Calculations on rhombohedral MoSTe (R3m, No. 160) with optB88-vdW yield a cell volume per atom of 22.2 A^3/atom.